Calculated properties

crystal & symmetry & case & functional & remark & result \\
\hline
LaNi2PN & Cmcm & - & DFT-PBEsol & - & near-Fermi-level density of states (DOS, window half-width ≈ 0.4 eV) 0.659 states/eV per atom \\
half-Heusler MgNiSb & No. 216 & Cd on the Mg site (CdMg), Cd doping level: 6.25% & SG4 & - & near-Fermi-level density of states (DOS, window half-width ≈ 0.4 eV) 0.478 states/eV per atom \\
HfTaSn2S8 & No. 12 & - & HSE06+D3(BJ) & - & near-Fermi-level density of states (DOS, window half-width ≈ 0.4 eV) 0.171 states/eV per atom \\
Sc3PTe & No. 2 & neutral O at an interstitial site (O_i), 30-atom simulation cell & HISS & - & near-Fermi-level density of states (DOS, window half-width ≈ 0.4 eV) 0.507 states/eV per atom \\
Zr7C2N5 & C2/m & - & r²SCAN+rVV10+SOC & - & near-Fermi-level density of states (DOS, window half-width ≈ 0.4 eV) 0.267 states/eV per atom \\
YRu2Ga2C & No. 123 & neutral Ga-site vacancy (VGa), 24-atom simulation cell & DFT-PBEsol & - & near-Fermi-level density of states (DOS, window half-width ≈ 0.4 eV) 0.426 states/eV per atom \\
AgZn2Ga & No. 123 & Co on the Zn site (CoZn), substituted fraction x = 1/16 & DFT-PBEsol & doubtful: the k-mesh, or the interpolation on it, may be too coarse & near-Fermi-level density of states (DOS, window half-width ≈ 0.4 eV) 0.266 states/eV per atom \\
FeAlSi & No. 107 & - & DFT-r2SCAN & - & near-Fermi-level density of states (DOS, window half-width ≈ 0.4 eV) 0.150 states/eV per atom; spin polarisation in the vicinity of the Fermi level 97.47 %; largest single-site spin moment (m_max) 1.247 Bohr magnetons \\
SrNi2Sb2 & No. 129 & neutral Ni-site vacancy (VNi) (4-fold site), 30-atom simulation cell & r²SCAN+rVV10 & - & near-Fermi-level density of states (DOS, window half-width ≈ 0.4 eV) 0.567 states/eV per atom \\
TaMo3Se8 & Pmm2 & P substituting for Se (site 3 of 4), 1 in 16 & HSE06+D3(BJ) & doubtful: the cells may differ in a second way, such as a distortion that only some of them made, so their differences needn't come from the stated change & near-Fermi-level density of states (DOS, window half-width ≈ 0.4 eV) 0.231 states/eV per atom \\
Sc8Ag4LiMg2Cu & No. 44 & - & SOGGA11 & - & near-Fermi-level density of states (DOS, window half-width ≈ 0.4 eV) 0.978 states/eV per atom \\
Mg15Sb & No. 187 & neutral Ar at an interstitial site (Ar_i), 48-atom simulation cell & DFT-r2SCAN & - & near-Fermi-level density of states (DOS, window half-width ≈ 0.4 eV) 0.371 states/eV per atom \\
HfZrTaSe6 & - & neutral Ta-on-Hf antisite in a sheet, 36-atom cell & DFT-r2SCAN & - & near-Fermi-level density of states (DOS, window half-width ≈ 0.4 eV) 0.344 states/eV per atom \\
Pd5Sn & No. 65 & neutral Sn-on-Pd antisite (SnPd) (site 1 of 3), 36-atom simulation cell & DFT-r2SCAN & - & near-Fermi-level density of states (DOS, window half-width ≈ 0.4 eV) 0.557 states/eV per atom \\
TaVB3 & No. 63 & neutral vanadium-site vacancy (v_V), 50-atom simulation cell & DFT-HSE06 & - & near-Fermi-level density of states (DOS, window half-width ≈ 0.4 eV) 0.226 states/eV per atom \\
delafossite PdCoO2 & - & Be on the Co site (BeCo), substituted fraction x = 1/7 & DFT-r2SCAN & - & near-Fermi-level density of states (DOS, window half-width ≈ 0.4 eV) 0.229 states/eV per atom \\
Ti5MnIr6 & Immm & - & DFT-HSE06 & - & near-Fermi-level density of states (DOS, window half-width ≈ 0.4 eV) 0.320 states/eV per atom; spin polarisation in the vicinity of the Fermi level 2.05 %; largest single-site spin moment (m_max) 4.266 Bohr magnetons \\
WMo2Cr & No. 99 & Ta on the W site (TaW), substituted fraction x = 1/8 & DFT-PBEsol & - & near-Fermi-level density of states (DOS, window half-width ≈ 0.4 eV) 0.649 states/eV per atom \\
CoIn6 & No. 123 & - & LDA (VWN) & - & near-Fermi-level density of states (DOS, window half-width ≈ 0.4 eV) 0.621 states/eV per atom \\
TaW3S2Se6 & No. 156 & neutral Ta-on-W antisite (TaW) (site 2 of 3), 36-atom simulation cell & HSE06+D3(BJ) & - & near-Fermi-level density of states (DOS, window half-width ≈ 0.4 eV) 0.229 states/eV per atom \\
ZrPtPd2 & No. 123 & - & DFT-r2SCAN & - & near-Fermi-level density of states (DOS, window half-width ≈ 0.4 eV) 0.473 states/eV per atom \\
WMo3C4 & No. 31 & - & DFT-PBEsol & - & near-Fermi-level density of states (DOS, window half-width ≈ 0.4 eV) 0.210 states/eV per atom \\
Y3AlN & No. 221 & - & TPSS & - & near-Fermi-level density of states (DOS, window half-width ≈ 0.4 eV) 0.393 states/eV per atom \\
Ti4Nb4Si5Ge3 & No. 6 & Pb on the Si site (PbSi) (site 3 of 5), substituted fraction x = 1/10 & DFT-HSE06 & - & near-Fermi-level density of states (DOS, window half-width ≈ 0.4 eV) 0.386 states/eV per atom \\